Computed values

Within PBEsol, randomly placed Al atoms on Ru sites in ruthenium monoaluminide (RuAl) [Pm-3m, no. 221] (c = 2.8/100 per lattice site, or 6% relative to Ru sites only) is found to have a typical spacing from one ruthenium atom to the closest other ruthenium atom of 2.96 Å, a typical distance d(Ru–Al) to the closest Al atom of 2.54 Å and a typical spacing from one aluminum atom to the closest other aluminum atom of 2.86 Å.